Simulation summary

* AlNi₄Rh₂Ge₅ (space group I4/mmm): r²SCAN crystallographic density D_x 8.913 g cm⁻³, mean NN distance 2.533 Å, a 4.214 Å, cell length c 17.43 Å, avg. NN distance at the Rh site (14 neighbors) 2.778 Å
* Ga₂In₃AsP₄ (space group R3m): r²SCAN crystallographic density D_x 4.713 g cm⁻³, mean NN distance 2.464 Å, a 4.074 Å, cell length c 50.20 Å, avg. NN distance at the P site (4 neighbors) 2.494 Å
* HfZnO₃ (space group R3c): PBEsol crystallographic density D_x 8.451 g cm⁻³, mean NN distance 1.999 Å, a 5.271 Å, avg. NN distance at the Zn site (6 neighbors) 2.181 Å
* VW₂Si₂ (space group P4/mbm): r²SCAN crystallographic density D_x 11.37 g cm⁻³, mean NN distance 2.466 Å, a 6.402 Å, cell length c 3.383 Å, avg. NN distance at the W site (6 neighbors) 2.536 Å
* AlCuAu₂ (space group Cmmm): r²SCAN crystallographic density D_x 13.24 g cm⁻³, mean NN distance 2.705 Å, a 6.094 Å, b lattice parameter 6.096 Å, cell length c 3.272 Å, avg. NN distance at the Au site (12 neighbors) 2.819 Å
* HgCuAgSiSe₄ (space group I4̄): r²SCAN crystallographic density D_x 6.168 g cm⁻³, mean NN distance 2.408 Å, a 5.865 Å, cell length c 11.21 Å, avg. NN distance at the Hg site (4 neighbors) 2.717 Å
* In₂CdZr (space group P4/mmm): r²SCAN crystallographic density D_x 8.340 g cm⁻³, mean NN distance 3.112 Å, a 4.454 Å, cell length c 4.349 Å, avg. NN distance at the Cd site (12 neighbors) 3.125 Å
* RuVMoC (space group P3̄m1): r²SCAN crystallographic density D_x 8.931 g cm⁻³, mean NN distance 2.202 Å, a 2.910 Å, cell length c 13.18 Å, avg. NN distance at the Mo site (3 neighbors) 2.080 Å
* Y6SnSiC2 (space group Fm-3m): r²SCAN crystallographic density D_x 5.144 g cm⁻³, mean NN distance 2.623 Å, a 9.688 Å, avg. NN distance at the Si site (12 neighbors) 3.425 Å
* Ag₃Zn₃Pd₂La₄ (space group Fmm2): r²SCAN crystallographic density D_x 7.589 g cm⁻³, mean NN distance 2.785 Å, a 7.688 Å, b lattice parameter 9.254 Å, cell length c 15.85 Å, avg. NN distance at the Pd site (3 neighbors) 2.639 Å
* CaIrGe3 (space group I4mm): r²SCAN crystallographic density D_x 7.675 g cm⁻³, mean NN distance 2.574 Å, a 4.411 Å, cell length c 10.01 Å, first-shell ⟨d⟩ at the Ge site 2.432 Å
* YCoP2 (space group I-4m2): PBEsol crystallographic density D_x 5.448 g cm⁻³, mean NN distance 2.350 Å, a 3.758 Å, cell length c 9.058 Å, avg. NN distance at the Co site (4 neighbors) 2.163 Å
* InSc₂BN₄ (space group R3m): r²SCAN crystallographic density D_x 5.513 g cm⁻³, mean NN distance 2.137 Å, a 3.084 Å, cell length c 29.79 Å, avg. NN distance at the B site (6 neighbors) 2.017 Å
* W₂ZrN₃ (space group R32): r²SCAN crystallographic density D_x 12.88 g cm⁻³, mean NN distance 2.205 Å, a 5.092 Å, cell length c 17.25 Å, avg. NN distance at the Zr site (6 neighbors) 2.260 Å
* Pb3HgSTe3 (space group Amm2): r²SCAN crystallographic density D_x 7.714 g cm⁻³, mean NN distance 2.854 Å, a 4.542 Å, b lattice parameter 12.05 Å, cell length c 9.731 Å, avg. NN distance at the Hg site (4 neighbors) 2.884 Å
* BeZnBr4 (space group I222): HSE06+D3 crystallographic density D_x 3.572 g cm⁻³, mean NN distance 2.236 Å, a 5.718 Å, b lattice parameter 5.993 Å, cell length c 10.69 Å, average distance between Br and its 2 nearest neighbours 2.311 Å